Computed values

Within B3LYP-D4/C-PCM with no outer waters, [Au(C2HO4)(H2O)]⁰(aq) (linear, singlet, ligand bound by 1 carboxyl O, protonated at carboxyl O; ligand, in any protonation state: oxalate) is found to have a highest normal-mode frequency (harmonic) of 3776 cm^-1.

Within HSE06, the Al_Sc–H_i pair in cubic O3Sc2 (ground-state structure at each charge state q) (remark: not checked against measurements) is found to have a P_min (q = +1, E_F at VBM), lowest principal value of the elastic dipole tensor P_ij (P > 0 for expansion) of -8.9 eV, an intermediate principal component of the defect elastic dipole in charge state +1, Fermi energy at the valence-band maximum, positive for a defect that expands the host of -7.0 eV and a highest elastic dipole principal value for the defect with charge +1, Fermi level at the top of the valence band (expansion positive) of -3.6 eV.

Within ωB97M-V//ωB97X-D3(BJ), gaseous YCpH (name: (cyclopentadienyl)hydridoyttrium) (remark: not checked against measurements) is found to have an IP_ad of 5.33 eV.

The Bi_Ge–C_Ge pair in Ge (net spin moment: 0 μB for charge +1, 1 μB for charge 0) was studied in DD-r2SCAN, where its configuration coordinate displacement ΔQ for the +1/0 transition equals 3.04 amu^½ Å and its maximum displacement of any atom between the q = +1 and q = 0 geometries equals 0.31 Å.